HgBe3S3Se [R3m, rhombohedral] (+2% axial strain in the [11-20] direction) was studied in r²SCAN, where its static dielectric constant equals 11.